Simulation summary

Calculations on the (001) surface of Sc5Sb4S in I4/mmm (14.2 Å film) with HSE03 (remark: doubtful: it includes the strain energy of another functional's geometry) yield a γ_surf of 0.60 J/m2.
Calculations on the Pb_In defect (8-fold site) in In in #176 (site fraction 1/24) with GGA-PBEsol (remark: doubtful) yield a density of states within about 0.4 eV of the Fermi energy of 0.473 states/eV per atom.
With GGA-PBEsol, we obtain for a (11-20) slab of Cd4MgS5 in #160 (film thickness 8.2 Å) an E_vac − E_VBM of 6.08 eV.
Calculations on a neutral Se-on-S antisite (site 1 of 2) in Cd5S2SeTe2 in Cm (30-atom cell, from the pure elements) with N12 (remark: doubtful: it includes the strain energy of another functional's geometry) yield an E_form of -0.05 eV.
Calculations on a (110)-oriented film of Al2Co3Mg (~8 Å thick, outermost Al replaced by Tl) with PBEsol+DMFT yield a largest long-lived d-shell local moment in the paramagnetic state of 0.689 μ_B, a largest equal-time local magnetic moment of any d shell of 1.531 μ_B and a quasiparticle mass renormalisation of 1.931.
Calculations on the (010) surface of Fr2Zn2Te3 in C2/m (6.7 Å film) with r²SCAN (remark: doubtful: the cell's symmetry or starting geometry may have kept it from a lower structure) yield an E_vac − E_VBM of 4.08 eV.
Calculations on Nb4IrRhAl6 in P-3m1 with SCAN yield a density of states within about 0.4 eV of the Fermi energy of 0.521 states/eV per atom.
With GGA-PBEsol, we obtain for Ta substituting for V in VAgGa in P4/nmm (1 in 8) a density of states within about 0.4 eV of the Fermi energy of 0.483 states/eV per atom.
Calculations on the Hf_Zr defect (13-fold site) in Co2Si4Zr3 in #12 (site fraction 1/9) with r2SCAN+SOC yield a density of states within about 0.4 eV of the Fermi energy of 0.561 states/eV per atom.
Calculations on the Zn_Mg defect (10-fold site) in AuMg4Sn in #166 (site fraction 1/16) with DFT-LDA (remark: doubtful: it includes the strain energy of another functional's geometry) yield an energy of substitution of 0.71 eV.
With HISS, we obtain for a (001) slab of GeO2 in #12 (film thickness 6.0 Å) a calculated electronic band gap of 5.73 eV. Measurements on bulk GeO2 (rutile, P42/mnm) find a band gap of 4.6 eV.
With r2SCAN+SOC, we obtain for Pb substituting for Sb in BaSrAgSb in F-43m (1 in 8) (remark: doubtful) an energy of substitution of 1.08 eV.
With rVV10, we obtain for the neutral V_H defect (site 2 of 2) in Br3ClH2Sc2 in #156 (32 atoms/cell) a net spin magnetisation per cell of 1 μ_B and a maximum local spin moment of 0.153 μ_B.
Calculations on a two-dimensional structure of PtSe4Ti in #12 (2-layer) with HSE06+D3 yield an E_vac − E_VBM of 5.76 eV.
With r²SCAN, we obtain for the Mg_Sc defect in BaPt2Sc2 in #139 (site fraction 1/10) a lattice constant a of 4.509 Å, a c-axis length of 11.95 Å, an average distance from the dopant site to its 4 nearest neighbors of 2.801 Å and a volumetric strain based on volume per atom of -0.457 %.
With GGA-PBEsol, we obtain for K4O4Th in #12 (remark: doubtful) a directionally averaged hole effective mass (harmonic mean) of 2.981 m_0.